1. Sn(NMe2)4 adsorbed on bare monoclinic ZrO2(-111), coverage 0.75 per nm², intact: r2SCAN+rVV10 (remark: not checked against measurements) binding energy to the surface (negative if bound) -3.30 eV
2. ZnEt2 adsorbed on fluorinated α-Al2O3(0001), with 15.3 bridging F per nm², coverage 0.73 per nm², intact: ωB97M-V//r2SCAN+rVV10 (remark: not checked against measurements) binding energy to the surface (negative if bound) -0.43 eV
3. MoF6 adsorbed on bare rutile-phase TiO2(110), coverage 0.87 per nm², intact: RPBE-D3//r2SCAN+rVV10 (remark: not checked against measurements; the gap nearly closes, so it's sensitive to the cell and method; depends on the slab's thickness; at best metastable, as a reacted form is lower in r2SCAN+rVV10) binding energy to the surface (negative if bound) -0.63 eV
4. SiMe3(NMe2) adsorbed on bare amorphous InGaZnO4, coverage 0.86 per nm², intact: rev-vdW-DF2//r2SCAN+rVV10 (remark: not checked against measurements; one small patch, and a learned potential made the glass) binding energy to the surface (negative if bound) -1.67 eV
5. TiCl4 on the hydroxylated (-111) facet of monoclinic-phase HfO2 bearing both terminal (2.3 nm⁻²) and bridging (2.3 nm⁻²) OH, coverage 0.76 per nm², intact: RPA@PBEsol//r2SCAN+rVV10 (remark: not checked against measurements; a bond of the surface opens) binding energy to the surface (negative if bound) -2.23 eV
6. Rh(acac)(CO)2 adsorbed on Rh(111) precovered with 1.3 acac per nm², 1.57 nm² cell, acac: acetylacetonate: RPBE//rev-vdW-DF2 (remark: the same calculation in rev-vdW-DF2 missed its lab check on clean surfaces) ΔE_ads (negative for stable adsorption) -0.22 eV, ΔE_ads relative to the clean surface (positive = weaker adsorption) 0.45 eV
7. InMe3 adsorbed on amorphous SiO2 with 4.1 Si-CH3 per nm², coverage 0.69 per nm², intact: r2SCAN+rVV10 (remark: not checked against measurements; one small patch, and a learned potential made the glass; at best metastable, as a reacted form is lower in r2SCAN+rVV10) binding energy to the surface (negative if bound) -0.70 eV
8. SiI3CH3 on Si-terminated NbSi2(10-12): optB88-vdW//rev-vdW-DF2 (remark: the same calculation in rev-vdW-DF2 missed its lab check; an adsorbed state has a lower form, perhaps behind a barrier) ΔE_ads (negative for stable adsorption) -0.84 eV, formation energy w.r.t. CH4(g) + SiH4(g) + HI(g) + H2(g) -2.85 eV
9. AsH3 on Si0.5Ge0.5(100)-(2×1):H, one H on every dimer atom, coverage 0.82 per nm², intact: r2SCAN+rVV10 (remark: not checked against measurements; one random arrangement of the alloy) binding energy to the surface (negative if bound) -0.20 eV
10. H2 adsorbed on ethylbenzene-precovered Ru(0001) (1.3 PhEt/nm²), 1.59 nm² cell, PhEt: ethylbenzene: optB88-vdW//rev-vdW-DF2 (remark: the same calculation in rev-vdW-DF2 missed its lab check on clean surfaces) ΔE_ads (negative for stable adsorption) -0.40 eV
11. NiCl2 adsorbed on Si-terminated NiSi2(111): r2SCAN+rVV10//rev-vdW-DF2 (remark: the same calculation in rev-vdW-DF2 missed its lab check) ΔE_ads (negative for stable adsorption) -2.77 eV, formation energy relative to Ni(s), HCl(g) and H2(g) -1.69 eV
12. SiMe4 adsorbed on bare β-Ga2O3(010), coverage 0.73 per nm², intact: r2SCAN+rVV10 (remark: not checked against measurements; the surface is metastable, as it has a lower form) binding energy to the surface (negative if bound) -0.90 eV
13. Si(100)-(2×1) with one OH and one H on each dimer (OH all on the same side of the row) and adsorbed PCl3, coverage 0.85 per nm², intact: RPBE-D3//r2SCAN+rVV10 (remark: not checked against measurements; at best metastable, as a reacted form is lower in r2SCAN+rVV10) binding energy to the surface (negative if bound) -0.40 eV
14. AlBr on Mo(111): rev-vdW-DF2 (remark: this method missed its lab check; some starts fell apart, so it may be short-lived) ΔE_ads (negative for stable adsorption) -3.64 eV, formation energy relative to Al(s), HBr(g) and H2(g) -3.26 eV
15. Al(Me-amd)Cl2 surface species on Al/Co-terminated CoAl(110), Me-amd: N,N'-dimethylacetamidinate: rev-vdW-DF2 (remark: this method missed its lab check) ΔE_ads (negative for stable adsorption) -2.03 eV, formation energy referenced to solid Al and gas-phase CH4, NH3, HCl and H2 -1.08 eV
16. 1-dimethylamino-2-propanol adsorbed on bare Cu(111), coverage 1.14 per nm², intact: r2SCAN+rVV10 (remark: this method missed its lab check) binding energy to the surface (negative if bound) -1.05 eV